First-principles data

| formula | symmetry | case | method | remark | defect formation energy [eV] |
|---|---|---|---|---|---|
| Hf2TaS2Se4 | P3m1 | neutral Ta vacancy, 36-atom cell, from the pure elements | PET-MAD-S 1.6 (machine-learned potential) | doubtful: it includes the strain energy of another functional's geometry | 3.52 |
| Mn3AgN | P-4m2 | neutral N vacancy, 30-atom cell, from the pure elements | PET-OMat-S (machine-learned potential) | doubtful | 2.30 |
| Ta3NbMoS10 | R3m | neutral missing S atom (site 4 of 10), 45-atom cell, from the pure elements | PET-OMat-S (machine-learned potential) | doubtful: it includes the strain energy of another functional's geometry | 3.05 |
| LiSr2Fe2N3 | C2/c | neutral missing N atom (6-fold site), 32-atom cell, from the pure elements | r2SCAN meta-GGA | - | 3.04 |
| ScAuOSe | P21 | neutral Se-on-Au antisite defect (6-fold site), 32-atom cell, from the pure elements | DFT (PBEsol) | doubtful: the cell, or its vacuum, may be too small for this result | 0.18 |
| MgC5P2H16O9Cl2 | P-1 | neutral missing C atom (site 4 of 5), 70-atom cell, from the pure elements | HSE06+D3(BJ) | doubtful: it includes the strain energy of another functional's geometry | -0.46 |
| TiSnTaS6 | Cm | neutral missing S atom (next to 2 Sn and 1 Ti), 27-atom cell, from the pure elements | rVV10 | - | 1.00 |
| LaPO4 | P21/c | neutral missing O atom (site 3 of 4), 24-atom cell, from the pure elements | DFT-LDA | doubtful: it includes the strain energy of another functional's geometry | 5.24 |
| Ti4NbCN4 | R-3m | neutral Ti vacancy (next to 3 C and 3 N), 40-atom cell, from the pure elements | r²SCAN+SOC | doubtful: it includes the strain energy of another functional's geometry | 5.30 |
| RuRh2NiAl4 | Amm2 | neutral Ni-on-Rh antisite defect (site 1 of 2), 32-atom cell, from the pure elements | MACE-MPA-0 (machine-learned potential) | - | 1.03 |
| Bi2O2BrI | - | neutral Bi vacancy (site 1 of 2) in a sheet, 24-atom cell, from the pure elements | r2SCAN meta-GGA | doubtful | 5.71 |
| CdHg5Se2Te4 | Cm | neutral Se vacancy (next to 4 Hg), 36-atom cell, from the pure elements | rev-vdW-DF2 | doubtful: it includes the strain energy of another functional's geometry | 0.74 |
| Ge6S3SeTe2 | Pm | neutral missing Se atom, 48-atom cell, from the pure elements | HSE06 hybrid DFT | doubtful: it includes the strain energy of another functional's geometry | 1.97 |
| ordered Mg0.25Cd0.25Zn0.5Se | Pmm2 | neutral Zn-on-Cd antisite defect, 32-atom cell, from the pure elements | r²SCAN+D4 | - | -0.16 |
| ordered AgBr0.75I0.25 | I-42m | neutral missing I atom, 32-atom cell, from the pure elements | PET-OMat-S (machine-learned potential) | doubtful: the cell, or its vacuum, may be too small for this result | 2.05 |
| SrNi2Ge | P63/mmc | neutral Ge-on-Ni antisite defect, 32-atom cell, from the pure elements | vdW-DF-cx | doubtful: it includes the strain energy of another functional's geometry | 0.10 |
| InGa6P7 | Imm2 | neutral P interstitial, 28-atom cell, from the pure elements | HSE06 hybrid DFT | doubtful: it includes the strain energy of another functional's geometry | 3.73 |
| YGa6AlN8 | P-42m | neutral interstitial Al, 32-atom cell, from the pure elements | DFT (PBEsol) | - | 3.89 |
| Ga3Al3N5P | Cm | neutral missing N atom (site 4 of 5), 36-atom cell, from the pure elements | MACE-MPA-0 (machine-learned potential) | - | 4.34 |
| PdAu | C2/m | neutral H in an interstitial position, 36-atom cell, Au-rich | vdW-DF3-opt1 | doubtful: it includes the strain energy of another functional's geometry | -0.18 |
| Ta6AlGe | Pm-3 | neutral Ge-on-Ta antisite, 32-atom cell, from the pure elements | r²SCAN+SOC | doubtful: it includes the strain energy of another functional's geometry | -0.10 |
| Na2LiRhCl6 | R3 | neutral interstitial Rh, 30-atom cell, from the pure elements | r2SCAN meta-GGA | - | 2.15 |
| PtSbS | P213 | neutral missing Sb atom, 24-atom cell, from the pure elements | r2SCAN meta-GGA | - | 1.94 |
| ordered SnSe1.5Te0.5 | Pm | neutral Te-on-Sn antisite defect (next to 5 Se and 1 Te), 24-atom cell, from the pure elements | rVV10 | doubtful: it relaxed to a cell whose proportions differ from the given one's by over 8% | 0.83 |
| Mg4ZrNb3N8 | R-3m | neutral missing Nb atom, 32-atom cell, from the pure elements | MACE-MPA-0 (machine-learned potential) | - | 4.42 |
| TiAl7 | Fm-3m | neutral missing Al atom (next to 12 Al), 32-atom cell, Al-rich | SevenNet-0 (machine-learned potential) | - | 0.09 |
| Ba2AgZn3Sn4 | P-4m2 | neutral Sn-on-Zn antisite defect (4-fold site), 30-atom cell, from the pure elements | DFT (PBEsol) | - | 0.19 |
| Ga8As3Sb5 | Pm | neutral Sb vacancy (site 1 of 5), 32-atom cell, from the pure elements | DFT (PBEsol) | doubtful: a label or description may not fit the structure that was computed | 2.35 |
| ZrPtGa | P63/mmc | neutral Ga vacancy, 36-atom cell, from the pure elements | r2SCAN meta-GGA | doubtful | 2.42 |
| CuIn2S2Se2 | C2 | neutral Se-on-Cu antisite defect, 35-atom cell, from the pure elements | r²SCAN+D3(BJ)-ATM | doubtful: it includes the strain energy of another functional's geometry | 1.36 |
| La2Ag3GaAl4 | P-4m2 | neutral missing Al atom (site 3 of 3), 30-atom cell, from the pure elements | DFT (PBEsol) | - | 1.58 |
| La3SO3 | R-3 | neutral Cu in an interstitial position, 28-atom cell, from the pure elements | PET-OMat-S+D3(BJ) (machine-learned potential) | - | 0.38 |